Calculated properties

hexagonal Mg3Y3Au2Ag (space group P-62m, hexagonal) | WC | DOS within ~0.4 eV of EF 0.787 states/eV per atom
orthorhombic CoNi3Si8 (space group Fmmm, orthorhombic), As on the Si site, 1-in-16 replacement | r2SCAN | DOS within ~0.4 eV of EF 0.200 states/eV per atom